Simulation summary

Crystal; Case; Theory; Remark; Core-level In 3d5/2 binding energy (from the vacuum level of the adsorbate-free surface, calibrated to one measured line) [eV]
hydroxylated (111)-oriented slab of bixbyite In2O3 with 3.4 bridged OH groups per nm²; "surface In atom (bonded to 6 O; 1.7 Å below the adsorbate-free surface's top heavy atom) beside reacted acetylacetone (enol) (split into C5H7O2 (on In) and H (on O)), at a coverage of 0.56/nm²"; r2SCAN ΔSCF on r2SCAN+rVV10 geometries; "its calibration, in a metal, may not carry over; other products may be lower"; 448.53